{"compound": "Nb2Fe3Ni", "space_group": "R-3m", "method": "r2SCAN", "slope of ln(magnetic moment) vs. ln(volume)": 1.49, "hydrostatic bulk modulus [GPa]": 180}
{"compound": "LuCrB4", "space_group": "No. 55", "method": "r2SCAN", "slope of ln(magnetic moment) vs. ln(volume)": 2.31, "hydrostatic bulk modulus [GPa]": 210}
{"compound": "Nb4Mn5Al", "space_group": "No. 123", "method": "r2SCAN", "slope of ln(magnetic moment) vs. ln(volume)": 1.01, "hydrostatic bulk modulus [GPa]": 170}
{"compound": "MgTi2In3", "space_group": "No. 123", "method": "r2SCAN", "slope of ln(magnetic moment) vs. ln(volume)": 4.66, "hydrostatic bulk modulus [GPa]": 78.0}
{"compound": "Cu2Cr3AsS8", "space_group": "R-3m", "method": "r2SCAN", "slope of ln(magnetic moment) vs. ln(volume)": 0.71, "hydrostatic bulk modulus [GPa]": 93.4}
{"compound": "La3PN", "space_group": "No. 11", "method": "r²SCAN+rVV10", "slope of ln(magnetic moment) vs. ln(volume)": 1.83, "hydrostatic bulk modulus [GPa]": 39.0}
{"compound": "Ti2Nb3Cu2", "space_group": "No. 12", "method": "r2SCAN", "slope of ln(magnetic moment) vs. ln(volume)": 1.67, "hydrostatic bulk modulus [GPa]": 146}
{"compound": "Sc2MgTiO", "space_group": "No. 123", "method": "r2SCAN", "slope of ln(magnetic moment) vs. ln(volume)": 2.04, "hydrostatic bulk modulus [GPa]": 94.7}